First-principles data

Ta2SbO7F [Cmmm] by HSE06 hybrid DFT (remark: doubtful) -> hole effective mass (harmonic mean over directions) 2.054 mₑ
1:2 ordered perovskite Ta₂CaBa₃O₉, tantalum-site niobium (Nb_Ta), 1 in 6 by vdW-DF2 (remark: doubtful: it includes the strain energy of another functional's geometry) -> energy of substitution 0.57 eV
TiSn3S8 [P3m1], N substituting for S (site 6 of 8), 1 in 24 by HSE06+D3(BJ) -> calculated largest spacing between adjacent energy levels near the Fermi level 1.405 eV, calculated electronic gap between occupied and empty levels 1.405 eV, total spin magnetic moment of the cell 1 μ_B, max. atomic spin moment ms 0.595 μ_B
Ga₂CuTe₄ [I4̄2m], (101) surface, 5.2 Å film by PET-OMAD-S (machine-learned potential) -> surface energy 0.41 J/m2
Sc2PdGa3 [P63/mmc] by r2SCAN meta-GGA -> formation energy per atom -0.74 eV per atom
Na2AuCoO4 [Amm2] by r2SCAN meta-GGA (remark: not the ground state) -> max. atomic spin moment ms 1.623 μ_B
BaMgGe [P213] by r2SCAN+D3(BJ)-ATM -> calculated VBM–CBM gap 0.81 eV
Mg3Cd2HgS6 [Cm], Cu substituting for Cd (site 2 of 2), 1 in 6 by DFT (PBEsol) -> total spin magnetic moment of the cell 0.999 μ_B, max. atomic spin moment ms 0.331 μ_B
Ba3Cu2O5 [Immm] by HSE06 hybrid DFT -> density of electronic states g(E) within roughly 0.2 eV on either side of the Fermi level 0.143 states/eV per atom
Rh₄Mo [I4/mmm] by HISS -> volume per atom 13.7 A^3/atom
Ag₄AuBa₅ [P4/mmm], neutral barium vacancy (V_Ba) (site 1 of 3), 40-atom cell by r2SCAN meta-GGA -> mean radial displacement of the defect's first coordination shell (positive outward) 0.566 Å, maximum host-atom displacement Δr_max 1.256 Å
BaPt₂GeBi [P2₁/m], (010) surface, 7.0 Å film by DFT (PBEsol) -> WF 3.59 eV